PBEsol predicts that CrOs3Al2 (Cmmm) has a density of 14.19 g/cm³, a mean distance to the nearest neighbour of 2.559 Å, a lattice constant a of 4.230 Å, a lattice constant b of 12.66 Å, a lattice constant c of 2.957 Å and a mean distance from the Os site to its first shell of neighbours of 2.715 Å.
r²SCAN gives monoclinic SrAs (strontium arsenide) (C2/m, no. 12) a density of 4.006 g/cm³, a mean distance to the nearest neighbour of 2.855 Å, a lattice constant a of 15.65 Å, a lattice constant b of 4.590 Å, a lattice constant c of 7.637 Å and a β of the conventional cell of 100.8 °.
PBEsol gives orthorhombic LiO2Cl (Cmcm, no. 63) a density of 2.230 g/cm³, a mean distance to the nearest neighbour of 1.680 Å, a lattice constant a of 5.177 Å, a lattice constant b of 7.041 Å, a lattice constant c of 6.079 Å and a mean distance from the Li site to its 8 nearest neighbours of 2.533 Å.
PBEsol predicts that tetragonal LiFeSe2 (lithium iron selenide) (I-42d, no. 122) (remark: not the ground state) has a density of 4.392 g/cm³, a mean distance to the nearest neighbour of 2.329 Å, a lattice constant a of 5.877 Å, a lattice constant c of 9.664 Å and a mean distance from the Fe site to its 4 nearest neighbours of 2.244 Å.
r²SCAN+D3(BJ) gives VTeS (P2/m) (spins alternating (001) planes) a density of 5.438 g/cm³ and a mean distance to the nearest neighbour of 2.469 Å.
r²SCAN predicts that monoclinic ordered Ta0.5Nb0.5N (Pc, no. 7) has a density of 11.56 g/cm³, a mean distance to the nearest neighbour of 2.214 Å, a lattice constant a of 4.108 Å, a lattice constant b of 4.108 Å, a lattice constant c of 5.535 Å and a β of the conventional cell of 111.8 °.
r²SCAN predicts that hexagonal V3Hf3GeSi2 (P-62m, no. 189) has a density of 9.049 g/cm³, a mean distance to the nearest neighbour of 2.642 Å, a lattice constant a of 7.111 Å, a lattice constant c of 3.424 Å and a mean distance from the V site to its 11 nearest neighbours of 2.908 Å.
r²SCAN gives orthorhombic BSc3N4 (Imm2, no. 44) a density of 3.374 g/cm³, a mean distance to the nearest neighbour of 1.839 Å, a lattice constant a of 3.186 Å, a lattice constant b of 10.08 Å, a lattice constant c of 6.184 Å and a mean distance from the B site to its 3 nearest neighbours of 1.664 Å.
r²SCAN gives tetragonal NbNi4Pd2Zn intermetallic (P-4m2, no. 115) a density of 9.908 g/cm³, a mean distance to the nearest neighbour of 2.598 Å, a lattice constant a of 3.713 Å, a lattice constant c of 7.367 Å and a mean distance from the Nb site to its 12 nearest neighbours of 2.629 Å.
PBEsol gives triclinic Al3In3Se2S4 (P1, no. 1) a density of 4.673 g/cm³, a mean distance to the nearest neighbour of 2.541 Å, a lattice constant a of 6.155 Å, a lattice constant b of 6.164 Å, a lattice constant c of 7.957 Å and a mean distance from the Al site to its 6 nearest neighbours of 2.467 Å.
rev-vdW-DF2 gives trigonal PbP (lead phosphide) (P-3m1, no. 164) a density of 8.086 g/cm³, a mean distance to the nearest neighbour of 2.801 Å, a lattice constant a of 3.395 Å, a lattice constant c of 9.801 Å and a mean distance from the Pb site to its 4 nearest neighbours of 3.289 Å.
r²SCAN gives Ir (-3% biaxial strain in the (110) plane) a density of 23.24 g/cm³, a mean distance to the nearest neighbour of 2.642 Å, a shortest distance from Ir to its first shell of neighbours of 2.642 Å, a longest distance from Ir to its first shell of neighbours of 2.782 Å and a strain normal to the (110) plane of 2.121 %. Experimentally, unstrained Ir (Fm-3m) has a density of 22420 kg/m³ (at STP).